First-principles data

Q: What does PET-OMAD-S (machine-learned potential) give for Pb1 Si1 Sn2 (space group No. 156)?
A: The lowest optical phonon at the zone centre (negative if imaginary) is 21.59 cm⁻¹.

In experiments on unstrained SrF2 (Fm-3m), the electronic permittivity is 2.08 (square of refractive index, labelled sodium D line) and the refractive index is 1.5 (at 200 nm).
Q: What does PBEsol give for cubic strontium difluoride (space group No. 225) (-1.5% (001) biaxial strain)?
A: The lowest optical phonon at the zone centre (negative if imaginary) is 226.4 cm⁻¹, the mean electronic relative permittivity is 2.295, the long-wavelength refractive index (mean over directions) is 1.515 and the birefringence (extraordinary less ordinary index) is 0.010.

Q: What does PBE give for AlB2-type hafnium diboride (+3% strain along the [0001] axis, no transverse cell relaxation)?
A: The lowest optical phonon at the zone centre (negative if imaginary) is 411.5 cm⁻¹.

Q: What does SevenNet-l3i5 (machine-learned potential) give for Nb2 Se5 (space group No. 12)?
A: The lowest optical phonon at the zone centre (negative if imaginary) is -49.27 cm⁻¹.

Task: estimate the PET-OMat-S (machine-learned potential) result for C1 La5 Pb3 (space group No. 193).
Answer: lowest optical phonon at the zone centre (negative if imaginary) -28.35 cm⁻¹

Task: estimate the PBEsol result for InGaSe2 (space group I222).
Answer: lowest optical phonon at the zone centre (negative if imaginary) -54.61 cm⁻¹

Task: estimate the PBEsol result for In3 N4 Y1 (space group No. 166).
Answer: lowest optical phonon at the zone centre (negative if imaginary) 83.72 cm⁻¹

Task: estimate the r2SCAN result for ordered Ge₀.₂₅Si₀.₇₅ (space group No. 26) (+2.25% [001]/[100] shear strain).
Answer: lowest optical phonon at the zone centre (negative if imaginary) 77.73 cm⁻¹

Task: estimate the PBEsol result for α-cristobalite silicon(IV) oxide (space group No. 92) (-1% uniaxial strain parallel to [001]).
Answer: lowest optical phonon at the zone centre (negative if imaginary) 43.84 cm⁻¹

Task: estimate the optB88-vdW result for GeSSe (space group P2/m).
Answer: lowest optical phonon at the zone centre (negative if imaginary) 78.41 cm⁻¹

Task: estimate the PBE result for ZrO2 (space group P42/nmc) (-0.5% uniaxial strain along [110]).
Answer: lowest optical phonon at the zone centre (negative if imaginary) 75.51 cm⁻¹

Task: estimate the PBEsol result for wurtzite GaSb (space group P63mc).
Answer: lowest optical phonon at the zone centre (negative if imaginary) 37.04 cm⁻¹